First-principles data

According to r2SCAN meta-GGA, half-Heusler NiSbTb(110) (NiSbTb termination above NiSbTb) (remark: 4f levels left out) has a directionally averaged tensile surface stress of 1.1 N/m.
According to r2SCAN+rVV10, orthorhombic AsTeY(101) [#62] (YTe termination above Te) has a directionally averaged tensile surface stress of 0.7 N/m.
At the r2SCAN meta-GGA level, the (101) surface of Hf2Si [I4/mcm] (ending in Hf over Si) shows a directionally averaged tensile surface stress of 2.2 N/m.
At the r2SCAN meta-GGA level, cubic AlW3(211) [#223] (W termination above WAl) shows a directionally averaged tensile surface stress of 3.5 N/m.